| Crystal | Symmetry | System | Theory | Remark | Total energy per atom referenced to the wurtzite (B4) structure [meV/atom] |
|---|---|---|---|---|---|
| rock salt GaN | - | - | r2SCAN meta-GGA | - | 474.8 |
| wurtzite CdO | - | relaxed from Cmc2_1 | HSE12s | doubtful: it includes the strain energy of another functional's geometry | 0.010 |
| AlN | P6$_{3}$/mmc, #194 | - | PET-OMat-S+D3(BJ) (machine-learned potential) | - | 269.6 |
| BeS | P63/mmc | - | r²SCAN+D3(BJ) | - | 541.0 |
| BeTe | P4$_{2}$/mnm, #136 | - | DFT-LDA | doubtful: it includes the strain energy of another functional's geometry | 71.11 |
| rock-salt MgSe | Fm-3m | - | DFT-LDA | doubtful: it includes the strain energy of another functional's geometry | -49.12 |